First-principles data

α-quartz SiO2(0001) with 9.7 F per nm², etch step (*O)SiF3 + ClF3(g) → *OClF2 + SiF4(g) (ClF3 breaking the last Si-O back bond; once the site has reacted with 1 HF), 1.44 nm² cell
functional: HSE06-D3(BJ)//r2SCAN+rVV10
remark: not checked against measurements; a better way to the gas may need less
desorption energy of the gaseous product: 0.17 eV